LAK with a full core hole on r2SCAN geometries gives the mean spectrum of 64 random O atoms in amorphous In-Ga-Zn oxide (In:Ga:Zn = 1:3:2) (defect-free, 1 eV broadening, energy scale calibrated to ZnO's measured peak) (remark: not checked against measurements; a learned potential made the glass) a X-ray absorption cross section at the single peak of the oxygen K edge of 1.01 Mb.
r2SCAN with a full core hole predicts that an O atom (neighbours In at 2.05 Å (which has 6 O), In at 2.14 Å (6 O), In at 2.24 Å (7 O), In at 2.57 Å (6 O)) in am-In₂O₃ (melt-quench model no. 6, without defects, 1 eV smearing, energy calibration from the experimental ZnO peak position) (remark: not checked against measurements; a learned potential made the glass) has an O K-edge XAS peak cross-section (1st of 2 peaks) of 1.11 Mb and a σ_abs at O K-edge peak 2 of 2 of 0.82 Mb.
r2SCAN with half a core hole gives an O atom (neighbours Ga at 1.90 Å (which has 4 O), In at 2.18 Å (5 O), In at 2.27 Å (6 O), In at 2.27 Å (5 O)) in InGaZnO₄ quenched into the amorphous state at 3 K ps⁻¹ (melt-quench model no. 3, without defects, 1 eV smearing, energy calibration from the experimental ZnO peak position) (remark: not checked against measurements; a learned potential made the glass) an O K-edge XAS peak cross-section (1st of 3 peaks) of 1.16 Mb, a σ_abs at O K-edge peak 2 of 3 of 0.95 Mb and a peak absorption cross section σ_peak at the oxygen K edge (3rd peak out of 3) of 0.44 Mb.
r2SCAN with a full core hole gives an O atom (neighbours Zn at 2.10 Å (which has 5 O), In at 2.20 Å (5 O), In at 2.27 Å (5 O), In at 2.33 Å (6 O); 2.66 Å from the defect) at an O vacancy (charge +2; the missing O was bonded to 2 In and 2 Zn; nearest metals Zn at 2.5 Å, Zn at 2.5 Å, In at 2.5 Å, In at 3.0 Å and Zn at 3.1 Å) in amorphous multicomponent oxide with In, Ga and Zn cations in a mole ratio of 2:1:3 (spectral broadening 1 eV, measured ZnO peak used as the energy calibration standard) (remark: not checked against measurements; a learned potential made the glass) an O K-edge XAS peak cross-section (1st of 3 peaks) of 1.05 Mb, a σ_abs at O K-edge peak 2 of 3 of 0.78 Mb and a peak absorption cross section σ_peak at the oxygen K edge (3rd peak out of 3) of 0.42 Mb.
LAK with a full core hole on r2SCAN geometries gives an O atom (neighbours Ga at 1.85 Å (which has 4 O), In at 2.21 Å (6 O), In at 2.21 Å (6 O), Ga at 2.22 Å (5 O)) in amorphous multicomponent oxide with In, Ga and Zn cations in a mole ratio of 3:2:1 (melt-quench model no. 4, without defects, 1 eV smearing, energy calibration from the experimental ZnO peak position) (remark: not checked against measurements; a learned potential made the glass) an O K-edge XAS peak cross-section (1st of 3 peaks) of 0.90 Mb, a σ_abs at O K-edge peak 2 of 3 of 0.85 Mb and a peak absorption cross section σ_peak at the oxygen K edge (3rd peak out of 3) of 0.51 Mb.
LAK with a full core hole on r2SCAN geometries predicts that an O atom (neighbours Zn at 1.94 Å (which has 4 O), Zn at 1.96 Å (4 O), In at 2.09 Å (6 O), In at 2.29 Å (5 O)) in amorphous In-Ga-Zn oxide (In:Ga:Zn = 3:1:1) (defect-free, quenched sample 6, 1 eV broadening, energy scale calibrated to ZnO's measured peak) (remark: not checked against measurements; a learned potential made the glass) has an O K-edge XAS peak cross-section (1st of 4 peaks) of 1.05 Mb, a σ_abs at O K-edge peak 2 of 4 of 0.71 Mb, a peak absorption cross section σ_peak at the oxygen K edge (3rd peak out of 4) of 0.44 Mb and a σ_abs at the 4th of 4 O K-edge maxima of 0.44 Mb.
r2SCAN with half a core hole gives an O atom (neighbours Ga at 1.85 Å (which has 4 O), Zn at 1.98 Å (5 O), In at 2.07 Å (4 O)) in amorphous In-Ga-Zn oxide (In:Ga:Zn = 2:3:1) (defect-free, quenched sample 2, 1 eV broadening, energy scale calibrated to ZnO's measured peak) (remark: not checked against measurements; a learned potential made the glass) an O K-edge XAS peak cross-section (1st of 3 peaks) of 1.34 Mb, a σ_abs at O K-edge peak 2 of 3 of 1.15 Mb and a peak absorption cross section σ_peak at the oxygen K edge (3rd peak out of 3) of 0.55 Mb.
r2SCAN with a full core hole gives an O atom (neighbours Ga at 1.87 Å (which has 4 O), Zn at 1.99 Å (4 O), Zn at 2.05 Å (5 O), Zn at 2.06 Å (4 O)) in amorphous Ga-Zn-O with Ga:Zn = 1:5 (melt-quench model no. 5, without defects, 1 eV smearing, energy calibration from the experimental ZnO peak position) (remark: not checked against measurements; a learned potential made the glass) an O K-edge XAS peak cross-section (1st of 3 peaks) of 1.19 Mb, a σ_abs at O K-edge peak 2 of 3 of 0.97 Mb and a peak absorption cross section σ_peak at the oxygen K edge (3rd peak out of 3) of 0.49 Mb.
r2SCAN with a full core hole gives an O atom (neighbours Ga at 1.84 Å (which has 4 O), Ga at 1.86 Å (4 O), In at 2.15 Å (5 O)) in amorphous In-Ga-O with In:Ga = 1:5 (melt-quench model no. 6, without defects, 1 eV smearing, energy calibration from the experimental ZnO peak position) (remark: not checked against measurements; a learned potential made the glass) an O K-edge XAS peak cross-section (1st of 3 peaks) of 1.14 Mb, a σ_abs at O K-edge peak 2 of 3 of 1.05 Mb and a peak absorption cross section σ_peak at the oxygen K edge (3rd peak out of 3) of 0.66 Mb.
LAK with a full core hole on r2SCAN geometries gives an O atom (neighbours Ga at 1.91 Å (which has 4 O), Ga at 1.92 Å (4 O), In at 2.28 Å (5 O), In at 2.38 Å (6 O)) in amorphous multicomponent oxide with In, Ga and Zn cations in a mole ratio of 1:2:1 (melt-quench model no. 5, without defects, 1 eV smearing, energy calibration from the experimental ZnO peak position) (remark: not checked against measurements; a learned potential made the glass) an O K-edge XAS peak cross-section (1st of 4 peaks) of 1.09 Mb, a σ_abs at O K-edge peak 2 of 4 of 0.85 Mb, a peak absorption cross section σ_peak at the oxygen K edge (3rd peak out of 4) of 0.37 Mb and a σ_abs at the 4th of 4 O K-edge maxima of 0.39 Mb.
LAK with a full core hole on r2SCAN geometries predicts that an O atom (neighbours Ga at 1.85 Å (which has 4 O), Ga at 1.90 Å (5 O), In at 2.12 Å (6 O); 3.77 Å from the defect) at an O vacancy (charge +2; the missing O was bonded to 2 Ga and 1 Zn; nearest metals Zn at 2.0 Å, Ga at 2.4 Å, Ga at 3.0 Å, Zn at 3.5 Å and In at 3.6 Å) in amorphous multicomponent oxide with In, Ga and Zn cations in a mole ratio of 1:4:1 (spectral broadening 1 eV, measured ZnO peak used as the energy calibration standard) (remark: not checked against measurements; a learned potential made the glass) has an O K-edge XAS peak cross-section (1st of 2 peaks) of 1.08 Mb and a σ_abs at O K-edge peak 2 of 2 of 0.91 Mb.
r2SCAN with a full core hole predicts that an O atom (neighbours In at 2.07 Å (which has 5 O), In at 2.13 Å (6 O), In at 2.14 Å (5 O)) in amorphous In-Ga-O with In:Ga = 3:1 (melt-quench model no. 8, without defects, 1 eV smearing, energy calibration from the experimental ZnO peak position) (remark: not checked against measurements; a learned potential made the glass) has an O K-edge XAS peak cross-section (1st of 4 peaks) of 1.01 Mb, a σ_abs at O K-edge peak 2 of 4 of 0.58 Mb, a peak absorption cross section σ_peak at the oxygen K edge (3rd peak out of 4) of 0.68 Mb and a σ_abs at the 4th of 4 O K-edge maxima of 0.41 Mb.
r2SCAN with half a core hole predicts that an O atom (neighbours Ga at 1.85 Å (which has 4 O), In at 2.02 Å (5 O), In at 2.09 Å (5 O)) in amorphous multicomponent oxide with In, Ga and Zn cations in a mole ratio of 4:1:1 (defect-free melt-quenched model 6, after rearrangement to a lower-energy configuration, 1 eV broadening, energies calibrated against the measured peak of ZnO) (remark: not checked against measurements; a learned potential made the glass) has an O K-edge XAS peak cross-section (1st of 4 peaks) of 0.75 Mb, a σ_abs at O K-edge peak 2 of 4 of 1.08 Mb, a peak absorption cross section σ_peak at the oxygen K edge (3rd peak out of 4) of 1.07 Mb and a σ_abs at the 4th of 4 O K-edge maxima of 0.37 Mb.
r2SCAN with a full core hole gives an O atom (neighbours Ga at 1.84 Å (which has 4 O), Zn at 2.01 Å (4 O), Zn at 2.04 Å (4 O), Ga at 2.22 Å (5 O)) in amorphous Ga-Zn-O with Ga:Zn = 1:1 (melt-quench model no. 7, without defects, 1 eV smearing, energy calibration from the experimental ZnO peak position) (remark: not checked against measurements; a learned potential made the glass) an O K-edge XAS peak cross-section (1st of 3 peaks) of 1.19 Mb, a σ_abs at O K-edge peak 2 of 3 of 0.81 Mb and a peak absorption cross section σ_peak at the oxygen K edge (3rd peak out of 3) of 0.46 Mb.
LAK with a full core hole on r2SCAN geometries gives an O atom (neighbours Zn at 1.94 Å (which has 4 O), In at 2.09 Å (6 O), In at 2.27 Å (6 O), In at 2.30 Å (6 O)) in amorphous In-Zn-O with In:Zn = 2:1 (melt-quench model no. 3, without defects, 1 eV smearing, energy calibration from the experimental ZnO peak position) (remark: not checked against measurements; a learned potential made the glass) an O K-edge XAS peak cross-section (1st of 4 peaks) of 0.96 Mb, a σ_abs at O K-edge peak 2 of 4 of 0.77 Mb, a peak absorption cross section σ_peak at the oxygen K edge (3rd peak out of 4) of 0.54 Mb and a σ_abs at the 4th of 4 O K-edge maxima of 0.34 Mb.
r2SCAN with half a core hole predicts that an O atom (neighbours In at 2.13 Å (which has 5 O), In at 2.14 Å (5 O), In at 2.25 Å (6 O), In at 2.37 Å (6 O)) in amorphous In-Zn-O with In:Zn = 5:1 (defect-free melt-quenched model 1, after rearrangement to a lower-energy configuration, 1 eV broadening, energies calibrated against the measured peak of ZnO) (remark: not checked against measurements; a learned potential made the glass) has an O K-edge XAS peak cross-section (1st of 2 peaks) of 1.44 Mb and a σ_abs at O K-edge peak 2 of 2 of 0.88 Mb.
r2SCAN with a full core hole predicts that an O atom (neighbours Ga at 1.84 Å (which has 4 O), Ga at 1.90 Å (4 O), Ga at 1.90 Å (5 O)) in amorphous Ga-Zn-O with Ga:Zn = 2:1 (melt-quench model no. 7, without defects, 1 eV smearing, energy calibration from the experimental ZnO peak position) (remark: not checked against measurements; a learned potential made the glass) has an O K-edge XAS peak cross-section (1st of 4 peaks) of 1.08 Mb, a σ_abs at O K-edge peak 2 of 4 of 1.00 Mb, a peak absorption cross section σ_peak at the oxygen K edge (3rd peak out of 4) of 0.68 Mb and a σ_abs at the 4th of 4 O K-edge maxima of 0.52 Mb.
r2SCAN with a full core hole gives an O atom (neighbours Ga at 1.81 Å (which has 4 O), Ga at 1.91 Å (6 O), Ga at 1.95 Å (5 O)) in am-Ga₂O₃ (melt-quench model no. 5, without defects, 1 eV smearing, energy calibration from the experimental ZnO peak position) (remark: not checked against measurements; a learned potential made the glass) an O K-edge XAS peak cross-section (1st of 3 peaks) of 1.06 Mb, a σ_abs at O K-edge peak 2 of 3 of 0.90 Mb and a peak absorption cross section σ_peak at the oxygen K edge (3rd peak out of 3) of 0.75 Mb.
r2SCAN with half a core hole predicts that an O atom (neighbours Zn at 1.91 Å (which has 3 O), Zn at 2.07 Å (4 O), Zn at 2.14 Å (4 O), In at 2.14 Å (5 O); 2.35 Å from the defect) at an O vacancy (charge +2; the missing O was bonded to 1 In and 3 Zn; nearest metals Zn at 1.7 Å, Zn at 1.9 Å, Zn at 2.5 Å, In at 2.7 Å and Zn at 3.3 Å) in amorphous In-Zn-O with In:Zn = 1:5 (spectral broadening 1 eV, measured ZnO peak used as the energy calibration standard) (remark: not checked against measurements; a learned potential made the glass; includes a lasting rearrangement of the glass) has an O K-edge XAS peak cross-section (1st of 3 peaks) of 1.17 Mb, a σ_abs at O K-edge peak 2 of 3 of 1.09 Mb and a peak absorption cross section σ_peak at the oxygen K edge (3rd peak out of 3) of 0.55 Mb.
LAK with a full core hole on r2SCAN geometries predicts that an O atom (neighbours Ga at 1.84 Å (which has 4 O), Zn at 1.93 Å (4 O), In at 2.21 Å (6 O); 3.0 Å from the defect) at an O vacancy (charge +2; the missing O was bonded to 1 Ga and 3 Zn; nearest metals Zn at 2.0 Å, Zn at 2.0 Å, Ga at 2.2 Å, Zn at 2.8 Å and Ga at 3.0 Å) in amorphous multicomponent oxide with In, Ga and Zn cations in a mole ratio of 1:3:6 (spectral broadening 1 eV, measured ZnO peak used as the energy calibration standard) (remark: not checked against measurements; a learned potential made the glass; includes a lasting rearrangement of the glass) has an O K-edge XAS peak cross-section (1st of 3 peaks) of 0.90 Mb, a σ_abs at O K-edge peak 2 of 3 of 0.81 Mb and a peak absorption cross section σ_peak at the oxygen K edge (3rd peak out of 3) of 0.46 Mb.
r2SCAN with a full core hole predicts that an O atom (neighbours In at 2.12 Å (which has 6 O), In at 2.18 Å (6 O), In at 2.27 Å (6 O), In at 2.45 Å (6 O)) in amorphous In-Zn-O with In:Zn = 1:1 (melt-quench model no. 5, without defects, 1 eV smearing, energy calibration from the experimental ZnO peak position) (remark: not checked against measurements; a learned potential made the glass) has an O K-edge XAS peak cross-section (1st of 2 peaks) of 1.38 Mb and a σ_abs at O K-edge peak 2 of 2 of 0.73 Mb.
r2SCAN with half a core hole gives an O atom (of a hydroxyl; neighbours Ga at 1.85 Å (which has 4 O), In at 2.16 Å (5 O); H at 0.990 Å; 0.99 Å from the defect) at interstitial H (charge +1; as a hydroxyl; nearest metals Ga at 2.4 Å, Ga at 2.6 Å, In at 2.8 Å, Zn at 3.1 Å and In at 3.3 Å) in amorphous In-Ga-Zn oxide (In:Ga:Zn = 1:1:2) (1 eV broadening, energy scale calibrated to ZnO's measured peak) (remark: not checked against measurements; a learned potential made the glass) an O K-edge XAS peak cross-section (1st of 3 peaks) of 0.77 Mb, a σ_abs at O K-edge peak 2 of 3 of 1.28 Mb and a peak absorption cross section σ_peak at the oxygen K edge (3rd peak out of 3) of 1.31 Mb.
LAK with a full core hole on r2SCAN geometries predicts that an O atom (neighbours Ga at 1.85 Å (which has 4 O), Ga at 1.91 Å (5 O), Ga at 2.00 Å (5 O)) in amorphous Ga-Zn-O with Ga:Zn = 5:1 (melt-quench model no. 4, without defects, 1 eV smearing, energy calibration from the experimental ZnO peak position) (remark: not checked against measurements; a learned potential made the glass) has an O K-edge XAS peak cross-section (1st of 3 peaks) of 1.19 Mb, a σ_abs at O K-edge peak 2 of 3 of 0.79 Mb and a peak absorption cross section σ_peak at the oxygen K edge (3rd peak out of 3) of 0.67 Mb.
LAK with a full core hole on r2SCAN geometries gives an O atom (of a hydroxyl; neighbours Zn at 1.99 Å (which has 4 O), Ga at 2.01 Å (4 O), Zn at 2.25 Å (4 O); H at 0.992 Å; 0.99 Å from the defect) at interstitial H (charge +1; as a hydroxyl; nearest metals Zn at 2.4 Å, Ga at 2.4 Å, Zn at 2.6 Å, In at 2.7 Å and Ga at 3.3 Å) in amorphous In-Ga-Zn oxide (In:Ga:Zn = 1:1:4) (1 eV broadening, energy scale calibrated to ZnO's measured peak) (remark: not checked against measurements; a learned potential made the glass; includes a lasting rearrangement of the glass) an O K-edge XAS peak cross-section (1st of 2 peaks) of 1.71 Mb and a σ_abs at O K-edge peak 2 of 2 of 0.40 Mb.
LAK with a full core hole on r2SCAN geometries predicts that an O atom (neighbours Ga at 1.82 Å (which has 4 O), Zn at 1.92 Å (4 O), Zn at 1.93 Å (4 O); 2.99 Å from the defect) at an O vacancy (charge 0; the missing O was bonded to 4 Zn; nearest metals Zn at 1.5 Å, Zn at 1.5 Å, Zn at 1.8 Å, Ga at 2.9 Å and Zn at 3.0 Å) in amorphous Ga-Zn oxide (Ga:Zn = 1:2) (1 eV broadening, energy scale calibrated to ZnO's measured peak) (remark: not checked against measurements; a learned potential made the glass) has an O K-edge XAS peak cross-section (1st of 2 peaks) of 1.09 Mb and a σ_abs at O K-edge peak 2 of 2 of 0.35 Mb.